First-principles data

RhCp(CO)2 adsorbed on Rh(111) precovered with 1.9 (Cp) per nm², simulation cell of 1.57 nm² in the surface plane; rev-vdW-DF2; d_min(Rh_ads-Rh_surf) 2.68 Å; shortest interfacial C–Rh bond, adsorbate C to surface Rh 1.92 Å; r_max(Rh–C), adsorbate-internal bonds 2.35 Å; largest C-C bond length inside the adsorbate 1.44 Å; adsorbate C–O bond length 1.19 Å